According to r²SCAN, EuPu2H8 (Immm) has a volume per atom of 11 Å^3/atom.
According to r²SCAN, WPd12Ga3 (P4/mmm, No. 123) has an abs. cross section per particle volume (small sphere in water, 400–700 nm) of 11 μm²/μm³ and an abs. cross section per particle volume (small sphere in water, 700–1350 nm) of 2.9 μm²/μm³.